DFT (r2SCAN) run on Al2Sc [Fd-3m], freestanding 1.83-nm-thick (100)-oriented thin film, 19 atomic layers, both faces Al-terminated, 300 K, current along the less conductive in-plane <110> axis, by projection on atomic spheres finished: fraction of the ballistic conductance carried by layer 7 from the top (Al) = 1.6 %, fraction of the ballistic conductance carried by layer 8 from the top (Sc) = 9.3 %, fraction of the ballistic conductance carried by layer 9 from the top (Al) = 1.5 %, fraction of the ballistic conductance carried by layer 10 from the top (Sc) = 8.4 %, fraction of the ballistic conductance carried by layer 11 from the top (Al) = 1.5 %, fraction of the ballistic conductance carried by layer 12 from the top (Sc) = 8.1 %
DFT (r2SCAN) run on titanium (Ti) [P6_3/mmc], freestanding 0.93-nm-thick (0001)-oriented thin film, 4 atomic layers, 300 K, current along [11-20], by projection on atomic spheres (remark: the relaxation wasn't fully converged; magnetic here, unlike the bulk, perhaps spuriously; functionals differ widely on its moments; very sensitive to the Fermi level) finished: layer-resolved ballistic conductance fraction (layer 1 from the top) = 23.8 %, layer-resolved ballistic conductance fraction (layer 2 from the top) = 26.2 %
DFT (r2SCAN) run on tantalum heminitride (Ta2N) [P-3m1], freestanding 0.7-nm-thick (01-11)-oriented thin film, 9 atomic layers, both faces Ta-terminated and cut 0.18 Å above the next N layer, 300 K, current along [2-1-10], by projection on atomic spheres finished: fraction of the ballistic conductance carried by layer 1 from the top (Ta) = 17.6 %, fraction of the ballistic conductance carried by layer 2 from the top (N) = 2.4 %, fraction of the ballistic conductance carried by layer 3 from the top (Ta) = 11.7 %, fraction of the ballistic conductance carried by layer 4 from the top (Ta) = 17.4 %, fraction of the ballistic conductance carried by layer 5 from the top (N) = 2.0 %
DFT (r2SCAN) run on osmium (Os) [P6_3/mmc], freestanding 1.08-nm-thick (0001)-oriented thin film, 5 atomic layers, with 7.7 O atoms/nm² adsorbed in an ordered layer on the top face, 300 K, current along [11-20], by projection on atomic spheres finished: proportion of the total ballistic conductance G_bal in the oxygen adlayer = 1.3 %, layer-resolved ballistic conductance fraction (layer 1 from the top) = 21.1 %, layer-resolved ballistic conductance fraction (layer 2 from the top) = 19.1 %, layer-resolved ballistic conductance fraction (layer 3 from the top) = 17.2 %, layer-resolved ballistic conductance fraction (layer 4 from the top) = 16.6 %, layer-resolved ballistic conductance fraction (layer 5 from the top) = 24.7 %
DFT (r2SCAN) run on Cu [Fm-3m], free-standing 1.07 nm thick (100) film, 6 atomic layers, with 7.8 N atoms/nm² adsorbed in an ordered layer on the top face, 300 K, current along [011], by projection on atomic spheres (remark: the adsorbed layer is unstable against desorbing as molecules) finished: proportion of the total ballistic conductance G_bal in the nitrogen adlayer = 4.3 %, layer-resolved ballistic conductance fraction (layer 1 from the top) = 9.9 %, layer-resolved ballistic conductance fraction (layer 2 from the top) = 14.6 %, layer-resolved ballistic conductance fraction (layer 3 from the top) = 17.8 %, layer-resolved ballistic conductance fraction (layer 4 from the top) = 18.5 %, layer-resolved ballistic conductance fraction (layer 5 from the top) = 18.0 %
DFT (r2SCAN) run on gold (Au) [Fm-3m], freestanding 5-nm-thick (111)-oriented thin film, 21 atomic layers, 300 K, current along [10-1], by projection on atomic spheres finished: layer-resolved ballistic conductance fraction (layer 7 from the top) = 4.8 %, layer-resolved ballistic conductance fraction (layer 8 from the top) = 4.8 %, layer-resolved ballistic conductance fraction (layer 9 from the top) = 4.7 %, layer-resolved ballistic conductance fraction (layer 10 from the top) = 4.8 %, layer-resolved ballistic conductance fraction (layer 11 from the top) = 4.7 %, layer-resolved ballistic conductance fraction (layer 12 from the top) = 4.8 %